1. tetragonal ordered KI<sub>0.5</sub>Cl<sub>0.5</sub> [P4/mmm]: PBE+D3(BJ) alloy formation enthalpy from the Fm-3m parent compounds KI and KCl 53.60 meV atom⁻¹